Calculated properties

## MgAl2Se4 (0001)/SrZrN2 (10-14) junction
r²SCAN+rVV10 results
ideal work of separation: 0.386 J/m2
minimum atom–atom distance between film and substrate: 3.22 angstrom
interface dipole potential step ΔV: 0.491 eV

## SmSI (0001)/rhombohedral Al2O3 (0001) junction
r²SCAN+rVV10 results
ideal work of separation: 0.353 J/m2
minimum atom–atom distance between film and substrate: 2.99 angstrom
interface dipole potential step ΔV: -1.27 eV

## Lu (0001)/tetragonal ZrO2 (101) junction
r²SCAN+rVV10 results
remark: this method failed a lab check: work of separation
ideal work of separation: 2.65 J/m2

## Ag (111) on Mo2C (111)
r²SCAN+rVV10 results
ideal work of separation: 2.37 J/m2
interfacial work of adhesion (bounded above by 2γ of the metal): 2.37 J/m2
wetting angle: 23.7 deg
interfacial distance: 1.68 angstrom